We ran SevenNet-l3i5 (machine-learned potential) on a (100)-oriented TaRh$_{2}$Al surface (space group I4/mmm) (8.1 Å slab) and found that its surface energy σ is 1.90 J/m².
When a (010)-oriented AuCuNi$_{3}$Sn$_{2}$ surface (space group Cm) (5.9 Å slab) is calculated with hybrid DFT (HSE06) (remark: doubtful: it includes the strain energy of another functional's geometry), the surface energy σ is 1.07 J/m².
We ran hybrid DFT (HSE06) on a (10$\bar{1}$0)-oriented TaMoN$_{2}$ surface (space group P$\bar{3}$m1) (12.4 Å slab) (remark: doubtful: it includes the strain energy of another functional's geometry) and found that its surface energy σ is 2.23 J/m².
We ran BLYP on a (010)-oriented Ni$_{3}$Sb$_{2}$As$_{2}$ surface (space group P2$_{1}$/c) (15.9 Å slab) (remark: doubtful: it includes the strain energy of another functional's geometry) and found that its surface energy σ is 0.46 J/m².
We ran PET-OMAD-S (machine-learned potential) on a (110)-oriented Ta$_{3}$TiVC$_{5}$ surface (space group I4mm) (8.7 Å slab) and found that its surface energy σ is 1.61 J/m².
When a (010)-oriented LiLa$_{2}$O$_{3}$H surface (space group Immm) (7.5 Å slab) is calculated with BLYP+D3 (remark: doubtful: it includes the strain energy of another functional's geometry), the surface energy σ is 1.50 J/m².
When a (110)-oriented NbMo$_{2}$Pt surface (space group Ama2) (8.2 Å slab) is calculated with MACE-MPA-0 (machine-learned potential), the surface energy σ is 2.44 J/m².
When the (110) surface of TiIrZnGa (space group F-43m) (12.9 Å film) is calculated with DFT (r2SCAN), the surface energy σ is 1.63 J/m².
We ran DFT (r2SCAN) on a (11$\bar{2}$0)-oriented Ti$_{2}$PBi surface (space group P6$_{3}$/mmc) (3.6 Å slab) and found that its surface energy σ is 0.98 J/m².
When a (010)-oriented SrTa$_{2}$O$_{6}$ surface (space group C2/m) (7.7 Å slab) is calculated with r²SCAN+rVV10, the surface energy σ is 1.12 J/m².
We ran HSE12s on a (001)-oriented AuBiTe surface (space group P2$_{1}$3) (10.3 Å slab) (remark: doubtful: it includes the strain energy of another functional's geometry) and found that its surface energy σ is 0.22 J/m².
We ran DFT-PBEsol on a (11$\bar{2}$0)-oriented Ca$_{2}$LaBiO$_{6}$ surface (space group R$\bar{3}$) (12.0 Å slab) and found that its surface energy σ is 0.91 J/m².
We ran DFT (LDA) on a (010)-oriented Hg$_{2}$As$_{3}$Br surface (space group C2/c) (9.3 Å slab) (remark: doubtful: it includes the strain energy of another functional's geometry) and found that its surface energy σ is 0.84 J/m².
We ran EAM (force field) on a (0001)-oriented ZrCu$_{3}$ surface (space group P6$_{3}$/mmc) (4.2 Å slab) and found that its surface energy σ is 1.18 J/m².
We ran r²SCAN+D3(BJ) on a (100)-oriented Zr$_{3}$Se surface (space group I$\bar{4}$) (11.0 Å slab) and found that its surface energy σ is 2.01 J/m².
We ran PET-OMat-S (machine-learned potential) on a (10$\bar{1}$0)-oriented LaScPt$_{2}$Ge$_{2}$ surface (space group P$\bar{3}$m1) (15.1 Å slab) and found that its surface energy σ is 1.48 J/m².